Computed values

[LDA] tetragonal Cd2TeSe (#115): largest normal-mode wavenumber at the simulation cell's Brillouin-zone center = 191.2 1/cm, alloy formation enthalpy from the F-43m parent compounds CdTe and CdSe = 13.68 meV/atom
[GGA-PBEsol] Li2SbNbO6 (R-3), (11-20) surface, 10.3 Å film: theoretical lowest direct bandgap = 2.268 eV
[GGA-PBEsol] monoclinic Ru5Rh2 (#12), Au dopant on a Rh site (Au_Rh), 1 in 10: substitution energy = 0.69 eV
[PW91] tetragonal CaLi2 (#139), (100) facet, 5.7 Å film: density of states N(E) averaged over approximately EF ± 0.2 eV = 0.924 states/eV per atom
[MACE-MPA-0+D3(BJ) (machine-learned potential)] 1T-stannic selenide (#164): ΔHf = -0.42 eV atom⁻¹; vs measured: formation enthalpy = -124.7 kJ/mol (298 K)
[LDA] AlN (aluminium nitride), neutral N vacancy (V_N), 36-atom cell, N-rich (remark: doubtful: it includes the strain energy of another functional's geometry): formation energy = 7.12 eV
[GGA-PBEsol] cubic Mg3SbAsP4 (#215): ΔHf = -0.12 eV atom⁻¹
[r²SCAN] hexagonal K2CdZnBi2 (#187), (11-20) facet, 4.8 Å film: ionisation energy = 3.68 eV
[PBE+D3] PbSi3C3Sn, neutral C vacancy (site 1 of 3) in a sheet, 32-atom cell, from the pure elements (remark: doubtful: it includes the strain energy of another functional's geometry): formation energy = 2.46 eV
[PET-OMAD-S+D3(BJ) (machine-learned potential)] trigonal InGaAlP3 (#156): frequency of the lowest Γ-point optical mode (negative values denote imaginary frequencies) = 49.91 1/cm
[HSE06+D3(BJ)] trigonal GeSSe (#156), 2D slab, 2 layers (remark: doubtful: the step to a band edge, which was taken from another method's bands, may not hold here): theoretical bandgap energy = 0.57 eV
[r²SCAN+rVV10] monoclinic WReS3Te (#11), Se dopant on a S site (Se_S) (site 3 of 3), 1 in 12: unit-cell parameter a = 5.689 Å, b lattice parameter = 3.208 Å, c-axis lattice parameter = 13.21 Å, mean distance between the dopant and its 3 nearest neighbours = 2.526 Å, relative change in volume per atom = 0.646 %
[GGA-PBEsol] tetragonal LaRhSi3 (#107), Pd dopant on a Rh site (Pd_Rh), 20% Pd: unit-cell parameter a = 4.259 Å, c-axis lattice parameter = 9.739 Å, mean distance between the dopant and its 5 nearest neighbours = 2.422 Å, relative change in volume per atom = 0.352 %
[GGA-PBEsol] caesium silver indium chloride double perovskite: ΔHf = -1.44 eV atom⁻¹
[PBE+D3(BJ)] Y2C2IBr (Cm), sheet, 2 layers (remark: doubtful): workfunction = 4.33 eV
[GGA-PBE] orthorhombic In3PAsSb (#44), (100) facet, 10.9 Å film: electron affinity (EA) = 4.14 eV
[r²SCAN] HfPtS4, sheet: ionisation energy = 6.26 eV
[r²SCAN] tetragonal RuIrGeSi (#99), (110) facet, 4.1 Å film: density of states N(E) averaged over approximately EF ± 0.2 eV = 0.851 states/eV per atom
[optB88-vdW] HfZr2S2Se2Te2 (C2), Ta substituting for Zr (site 1 of 2), 1 in 6 (remark: doubtful: it includes the strain energy of another functional's geometry): substitution energy = 2.21 eV
[GGA-PBEsol] tetragonal NbAs (niobium monoarsenide) (#109), (110) facet, 6.1 Å film: surface energy σ = 2.13 J m⁻²
[GGA-PBE] monoclinic Pt2SSe2Te (#8), (010) facet, 7.6 Å film: theoretical bandgap energy = 0.00 eV
[PET-OMat-S (machine-learned potential)] trigonal CoCuSn2 (#164): mean atomic volume = 18.1 Å3/atom
[r²SCAN] monoclinic Si3Ge2Sn (#8): mean atomic volume = 23.2 Å3/atom
[GGA-PBE] monoclinic YSc5N6 (#12): smallest interatomic separation = 2.201 Å